Sc3FeIn3Ge2 (P-62m, hexagonal); DFT (r2SCAN); magnetic moment 0.00 μB/atom
Na2LiMoCl6 (R3, rhombohedral); r²SCAN+U; magnetic moment 0.30 μB/atom
K2InTiBr6 (P-1); r²SCAN+U+rVV10; magnetic moment 0.00 μB/atom
ZrCr2Al4 (I4/mmm); DFT (r2SCAN); magnetic moment 0.00 μB/atom